## gas-phase reaction [AgI]2 → 2 AgI
CCSD(T)//PBE0-D3(BJ) results
remark: not checked against measurements
ΔH_diss(298 K): 193.2 kJ mol⁻¹

## InAs, Ga_In, uncharged
r²SCAN results
remark: the host's gap nearly or wholly closes in this functional
stretching force constant between gallium and each of its 4 nearest arsenic atoms: 4.5 eV/Å²

## low quartz (SiO2), Fe_i, charge +2, spin 2, about C1 symmetry, nucleus: O with 2 Si at 1.67 Å and 1 Fe at 2.01 Å, 2.01 Å from the atom with the most spin, mean of 2 alike
HSE06 results
¹⁷O isotropic hyperfine coupling constant: -6.81 MHz
oxygen-17 anisotropic hyperfine constant b, defined by A∥ = a + 2b: -1.59 MHz
quadrupolar coupling constant χ of oxygen-17: -4.61 MHz
η: 0.79
Voronoi spin population of the atom: 0.056 electrons
s-orbital spin population in the atom's PAW sphere: 0.003 electrons

## V3Si [Pm-3n, #223], randomly placed V vacancies, V-site fraction 8%, overall site fraction 6.2/100
PBEsol results
typical nearest-neighbour Si–Si separation: 3.92 Å
typical separation of Si from its nearest V neighbour: 2.53 Å
typical nearest-neighbour V–V separation: 2.31 Å

## the reaction CH2C(C)C* → CHC(C)C* + H* on Ru(10-15)
harmonic transition-state theory on optB88-vdW//rev-vdW-DF2 results
remark: the same calculation in rev-vdW-DF2 missed its lab check on barriers
base-10 logarithm of the forward reaction rate constant in s⁻¹ at 200 °C: 2.2
base-10 logarithm of the forward reaction rate constant in s⁻¹ at 300 °C: 4.2
base-10 logarithm of the forward reaction rate constant in s⁻¹ at 400 °C: 5.5
log10 of the backward rate constant in site⁻¹ s⁻¹ at 300 °C and unit coverages: 8.6

## amorphous In-Ga-Zn-O (In:Ga:Zn = 3:1:1), O atom (bonded to 2 In and 2 Ga; 2.77 Å from the defect) at interstitial H (charge -1; as H on metal; nearest metals Zn at 1.7 Å, In at 1.9 Å, In at 3.0 Å, In at 3.3 Å and Ga at 3.4 Å)
LAK on r2SCAN geometries results
remark: such values missed their lab check; a learned potential made the glass; usually not the lowest form at this charge
nuclear quadrupole coupling constant C_Q of ¹⁷O: 3.09 MHz

## Al(CH3CH(CH2)CH3)Br* → AlBr* + CH3CH(CH2)CH3* on the Al-terminated Al3Ti(110) surface
rev-vdW-DF2 results
remark: this method missed its lab check; the top lies below the separated reactants or products
activation energy from the adsorbed reactant: 0.43 eV

## freestanding (110)-oriented cubic fluorite CeO2 (Fm-3m) film 8 cation layers thick, relaxed in-plane lattice parameters, as-cut surface areas, clean surfaces
one-shot HSE06 on r2SCAN+rVV10 orbitals and geometries results
remark: not checked against measurements
surface energy σ (mean of both faces): 1.1 J m⁻²
energy relative to the bulk cubic (fluorite, Fm-3m) phase: 353.3 meV per cation

## Si dangling bond (backed by two N and one O) with added Cl near the interface of Si4O5N2 on Si(001), depth in a-Si4O5N2 = 4.1 Å, relative to interface 1
HISS results
remark: one site in one model; the site was built around H, so may be tight; a lower structure may be missing; not checked against measurements
energy of passivation with Cl2 molecules as the source or sink of atoms (E_F midway between the Si VBM and CBM, negative if exothermic): -1.24 eV
reaction energy for passivation by HCl with release of 1/2 H2 (E_F at Si mid-gap, negative = exothermic): -0.22 eV

## the gas-phase abstraction MoBr4 + H → MoBr3 + HBr
transition-state theory with Eckart tunneling on r2SCAN-D4//ωB97X-D3(BJ) results
remark: not checked against measurements
log10 of the high-pressure-limit rate constant (cm³ molecule⁻¹ s⁻¹) at 100 °C: -9.0
log10 of the high-pressure-limit rate constant (cm³ molecule⁻¹ s⁻¹) at 200 °C: -9.1
log10 of the high-pressure-limit rate constant (cm³ molecule⁻¹ s⁻¹) at 300 °C: -9.2
log10 of the high-pressure-limit rate constant (cm³ molecule⁻¹ s⁻¹) at 400 °C: -9.2

## a free-standing (101) film of 6 cation layers cut from tetragonal (P42/nmc) HfO2, indexed on a 3.6 × 3.6 × 5.2 Å cell, bare
one-shot HSE06 on r2SCAN+rVV10 orbitals and geometries results
remark: this method missed its lab check; the k-mesh can miss a band edge
IP (bulk VBM, average of both sides): 8.36 eV

## sapphire (Al2O3), Zr_Al, charge 0, spin 1/2, about C1 symmetry, nucleus: Al with 6 O at 1.80 to 2.00 Å, 3.25 Å from the atom with the most spin
PBEsol on HSE06 geometries results
²⁷Al quadrupolar coupling constant: -4.31 MHz
Voronoi spin population of the atom: 0.007 electrons

## reaction GaH2(NiPr2)(g) → GaH(NiPr2)(g) + H(g)
PBE0-D3(BJ)//ωB97X-D3(BJ) results
remark: not checked against measurements
BDE(0 K): 3.31 eV

## Nb [Im-3m, #229], dissolved Cu
optB86b-vdW on r2SCAN geometries results
remark: the same calculation in r2SCAN missed its lab check on differences between solutes
Q_vac (equilibrium, from the most stable site): 3.51 eV

## gas-phase reaction Se(NHMe)2 → SeH(NHMe) + HN=CH2
CCSD(T)//PBE0-D3(BJ) results
remark: not checked against measurements
ΔH_298K for the reaction: 62.2 kJ mol⁻¹

## clean Ge(001)-(2×1) under +1.5% biaxial strain, reaction BH3(g) → BH2* + H* (dissociative adsorption) at the two atoms of one dimer (bare Ge and bare Ge), 2.64 nm² supercell
HSE06-D3(BJ)//r2SCAN+rVV10 results
remark: r2SCAN+rVV10 missed its lab check on barriers
E_a (relative to the adsorbed state): 0.15 eV
apparent activation energy (TS relative to the separated reactants): -1.32 eV